Computed values

harmonic transition-state theory on RPBE//rev-vdW-DF2 predicts that the reaction Si2Cl6* → SiCl2SiCl3* + Cl* on Si-terminated PtSi(011) (axes b < a < c) precovered with 5.7 Cl per nm² (surface cell area 1.58 nm²) (remark: the surface itself rearranges; DFT didn't follow the whole path; may be too fast, as any rise to the separated fragments isn't counted) has a log10 of the reaction probability per collision from the gas (300 °C, if the layer doesn't block it) of -37.8.
harmonic transition-state theory on optB88-vdW//rev-vdW-DF2 gives the reaction Al(N(CH3)2)3* → Al(N(CH3)2)2* + N(CH3)2* on Al-terminated RuAl(100) precovered with 3.1 N(CH3)2 per nm² (surface cell area 1.61 nm²) (remark: the same calculation in rev-vdW-DF2 missed its lab check on clean surfaces' barriers; the layer rearranges into a higher form than its reference, and a lower one may exist; the search may have missed a lower arrangement of the layer; any barrier to entering the layer is left out; may be too fast, as any rise to the separated fragments isn't counted) a log10 of the reaction probability per collision from the gas (300 °C, if the layer doesn't block it) of 0.0.
harmonic transition-state theory on rev-vdW-DF2 predicts that the reaction TiCpCl3* → TiCpCl2* + Cl* on Al-terminated Al3Ti(110) precovered with 17.1 H per nm² (surface cell area 1.4 nm²) (remark: this method missed its lab check on clean surfaces' barriers; the layer rearranges into a higher form than its reference, and a lower one may exist; the search may have missed a lower arrangement of the layer; any barrier to entering the layer is left out; may be too fast, as any rise to the separated fragments isn't counted) has a log10 of the reaction probability per collision from the gas (300 °C, if the layer doesn't block it) of 0.0.
harmonic transition-state theory on RPBE//rev-vdW-DF2 gives HCOOH* → HCO* + OH* on the Ir(111) surface with 1.9 (Cp) nm⁻² preadsorbed (surface cell area 1.61 nm²) (remark: the layer has a lower arrangement that the search missed; any barrier to entering the layer is left out) a log10 of the reaction probability per collision from the gas (300 °C, if the layer doesn't block it) of -11.5.
harmonic transition-state theory on r2SCAN+rVV10//rev-vdW-DF2 predicts that the reaction HCOOH* → CHOH* + O* on Ru(10-15) precovered with 8.9 CO per nm² (1.35 nm² cell) (remark: the same calculation in rev-vdW-DF2 missed its lab check on clean surfaces' barriers; the barrier may be too high, as the path starts above the reactants' lowest state; the layer rearranges into a higher form than its reference, and a lower one may exist; the search may have missed a lower arrangement of the layer) has a log10 of the reaction probability per collision from the gas (300 °C, if the layer doesn't block it) of -5.0.
harmonic transition-state theory on r2SCAN+rVV10//rev-vdW-DF2 predicts that the decomposition of adsorbed Si<sub>3</sub>H<sub>8</sub> to adsorbed SiH<sub>3</sub>SiHSiH<sub>3</sub> and adsorbed H on silicon-terminated C54 TiSi<sub>2</sub>(111) with 5.9 preadsorbed iodine atoms per square nanometer (surface cell area 1.36 nm²) (remark: the same calculation in rev-vdW-DF2 missed its lab check on clean surfaces' barriers; the layer has a lower arrangement that the search missed) has a log10 of the reaction probability per collision from the gas (300 °C, if the layer doesn't block it) of -12.2.
harmonic transition-state theory on RPBE//rev-vdW-DF2 predicts that the reaction Si2Cl6* → 2 SiCl3* on Ni/Si-terminated NiSi(111) precovered with 1.9 acac per nm² (1.54 nm² cell, acac: acetylacetonate) (remark: DFT didn't follow the whole path; may be too fast, as any rise to the separated fragments isn't counted; further bonds break past the saddle) has a log10 of the reaction probability per collision from the gas (300 °C, if the layer doesn't block it) of -33.2.
harmonic transition-state theory on rev-vdW-DF2 gives SiH<sub>3</sub>Cl* → SiH<sub>3</sub>* + Cl*, Co/Si-terminated CoSi(100), 3.2 Me-amd nm⁻² precoverage (1.56 nm² cell, Me-amd: N,N'-dimethylacetamidinate) (remark: this method missed its lab check on clean surfaces' barriers; the layer has a lower arrangement that the search missed) a log10 of the reaction probability per collision from the gas (300 °C, if the layer doesn't block it) of -4.7.
harmonic transition-state theory on RPBE//rev-vdW-DF2 gives the reaction IrCl(CO)3* → Ir(CO)3* + Cl* on Si-terminated IrSi(011) (axes b < a < c) precovered with 7.6 I per nm² (1.57 nm² cell) (remark: the saddle has no imaginary mode on a rigid slab; the layer rearranges into a higher form than its reference, and a lower one may exist; may be too fast, as any rise to the separated fragments isn't counted) a log10 of the reaction probability per collision from the gas (300 °C, if the layer doesn't block it) of -41.2.
harmonic transition-state theory on rev-vdW-DF2 predicts that the reaction N2H4* → 2 NH2* on Rh(211) precovered with 5.6 Cl per nm² (1.07 nm² cell) (remark: this method missed its lab check on clean surfaces' barriers; any barrier to entering the layer is left out) has a log10 of the reaction probability per collision from the gas (300 °C, if the layer doesn't block it) of 0.0.
harmonic transition-state theory on r2SCAN+rVV10//rev-vdW-DF2 predicts that the reaction Cu(hfac)2* → Cu(hfac)* + hfac* on Al/Cu-terminated θ-CuAl2(101) (hfac: hexafluoroacetylacetonate) (remark: the same calculation in rev-vdW-DF2 missed its lab check on barriers; the program warned about an electronic state; it probably has a faster way to split; no saddle was found on the path; further bonds break past the saddle) has a log10 of the reaction probability per collision from the gas (300 °C) of 0.0.
harmonic transition-state theory on rev-vdW-DF2 gives HI* → H* + I*, IrAl(110), Al/Ir-terminated, 4.9 I·nm⁻² pre-adsorbed (surface cell area 1.02 nm²) (remark: this method missed its lab check on clean surfaces' barriers; any barrier to entering the layer is left out) a log10 of the reaction probability per collision from the gas (300 °C, if the layer doesn't block it) of 0.0.
harmonic transition-state theory on r2SCAN+rVV10//rev-vdW-DF2 predicts that the reaction MoO<sub>2</sub>Br<sub>2</sub>* → MoO<sub>2</sub>Br* + Br* on Si-terminated Mo<sub>3</sub>Si(110) precovered with 7.4 CH<sub>3</sub> per nm² (surface cell area 1.35 nm²) (remark: the same calculation in rev-vdW-DF2 missed its lab check on clean surfaces' barriers; the layer has a lower arrangement that the search missed; the surface itself rearranges; the layer rearranges into a higher form than its reference, and a lower one may exist; may be too fast, as any rise to the separated fragments isn't counted) has a log10 of the reaction probability per collision from the gas (300 °C, if the layer doesn't block it) of -7.2.
harmonic transition-state theory on r2SCAN+rVV10//rev-vdW-DF2 gives the reaction chd* → cyclo[CH2CHCHCHCHCH]* + H* on Mo(110) precovered with 5.3 I per nm² (1.12 nm² cell, chd: 1,3-cyclohexadiene) (remark: the same calculation in rev-vdW-DF2 missed its lab check on clean surfaces' barriers; the layer rearranges into a higher form than its reference, and a lower one may exist; any barrier to entering the layer is left out; may be too fast, as any rise to the separated fragments isn't counted) a log10 of the reaction probability per collision from the gas (300 °C, if the layer doesn't block it) of -1.3.
harmonic transition-state theory on optB88-vdW//rev-vdW-DF2 predicts that SiH<sub>3</sub>N(CH<sub>3</sub>)<sub>2</sub>* → SiH<sub>2</sub>N(CH<sub>3</sub>)<sub>2</sub>* + H* on Br-precovered, Si-terminated TaSi<sub>2</sub>(10-12) (7.9 Br/nm²) (surface cell area 1.53 nm²) (remark: the same calculation in rev-vdW-DF2 missed its lab check on clean surfaces' barriers; the layer has a lower arrangement that the search missed; the surface itself rearranges; the layer rearranges into a higher form than its reference, and a lower one may exist; may include a further rebuilding of the surface; may be too fast, as any rise to the separated fragments isn't counted) has a log10 of the reaction probability per collision from the gas (300 °C, if the layer doesn't block it) of -14.0.
harmonic transition-state theory on rev-vdW-DF2 gives the reaction Ni(CO)4* → Ni(CO)3* + CO* on Ni-terminated δ-Ni2Si(100) (axes b < a < c) precovered with 22.9 Ni per nm² (1.05 nm² cell) (remark: this method missed its lab check on clean surfaces' barriers; may be too fast, as any rise to the separated fragments isn't counted) a log10 of the reaction probability per collision from the gas (300 °C) of 0.0.